Computed values

RPBE on r2SCAN geometries run on Si0.5Ge0.5(100)-2×1 passivated with one chlorine atom per dimer atom, one impact of a neutral 50 eV Ar atom, incident at 75° from the normal, on a line that passes 1.96 Å from Cl 2.0 Å above the top and 1.78 Å from Cl 1.9 Å above the top, slab at 0 K, at the moment of the greatest force on the projectile (remark: not checked against measurements; one trajectory, not a mean) finished: system potential energy measured from that of the unperturbed target and the free projectile = 3.03 eV
DFT (LDA) run on Pca2_1 Hf0.5Zr0.5O2:(Al,Ti) with 6.25% Al and 3.12% Ti on the cation sublattice and 1.56% charge-compensating V_O on the O sublattice, unstressed, one Zr15Hf14Al2TiO63 special quasi-random structure, single-domain, long axis labelled 1, positive 3 along the polarization relative to the fluorite parent phase (remark: not checked against measurements) finished: elastic stiffness constant C11 = 356 GPa, elastic stiffness constant C22 = 400 GPa, elastic stiffness constant C33 = 401 GPa, elastic stiffness constant C23 = 142 GPa, elastic stiffness constant C13 = 121 GPa, elastic stiffness constant C12 = 151 GPa
r2SCAN+rVV10 run on short-circuited W(110)/Pca2_1-ZrO2(001)/W(110) heterostructure, 8 cation planes thick, bcc W strained to fit the film, abrupt single-domain model, polarization counted from cubic fluorite, with 1/2 O added for each outermost cation at its top interface, polarized toward the top interface (remark: not checked against measurements) finished: change in conduction band offset at the top electrode relative to the stoichiometric interface = -0.67 eV
LAK on r2SCAN geometries run on a-InGaZnO (In:Ga:Zn = 1:1:2), O atom (bonded to 1 In and 2 Ga; 3.41 Å from the defect) at an O vacancy with one H 3.1 Å away (charge -1; as H on metal; the missing O was bonded to 2 Ga and 1 Zn; the metals nearest to the vacant site are In at 1.8 Å, Zn at 2.1 Å, Ga at 2.7 Å, In at 3.0 Å and Ga at 3.1 Å) (remark: such values missed their lab check; a learned potential made the glass; it may ionize in a larger cell; metals trap two of the electrons, and in HSE06 such forms are almost never as stable as charge +1) finished: NQCC C_Q for ¹⁷O = -3.20 MHz